{"compound": "LiBF₄ (lithium tetrafluoroborate)", "space_group": "Cmcm", "measured": "LiBF4 (P3121): formation enthalpy -1838.4 kJ/mol (298 K)", "method": "PBE", "remark": "doubtful: it includes the strain energy of another functional's geometry", "energy of formation [eV/atom]": -2.90}
{"compound": "Au₂Mn", "space_group": "I4/mmm", "system": "+2.4% biaxial strain parallel to (001), zero out-of-plane strain", "measured": "unstrained Au2Mn (tetragonal, I4/mmm): saturation moment per atom 1.16 μB (in a saturating field, field-induced ferromagnetic state, extrapolated to infinite field and 0 K, magnetization)", "method": "PBEsol", "net moment [μB/atom]": 1.35}
{"compound": "GaSSeTl", "system": "freestanding sheet", "method": "CHGNet 0.3.0 (machine-learned potential)", "mean in-plane Young's modulus of the sheet [N/m]": 31.60}
{"compound": "Pb2HfTiO6", "space_group": "Amm2", "method": "PW91", "volume [Å³/atom]": 13.8}
{"compound": "Ga₅In₃N₈", "space_group": "Pm", "system": "under biaxial strain of +0.5% in the (001) plane", "method": "PBEsol", "volume [Å³/atom]": 12.9}
{"compound": "GeSiW", "space_group": "I4mm", "system": "under biaxial strain of -0.75% in the (001) plane", "method": "SevenNet-l3i5 (machine-learned potential)", "energy relative to the unstrained cell [meV/atom]": 2.626, "mean in-plane stress, positive in tension [GPa]": -3.934}
{"compound": "CsCl-type CdNd", "method": "PBEsol", "volume [Å³/atom]": 27.5}
{"compound": "Ga₂O₃ (gallium(III) oxide)", "space_group": "C2/c", "method": "PBEsol", "mean distance from the Ga site to its 5 nearest neighbours [Å]": 1.949}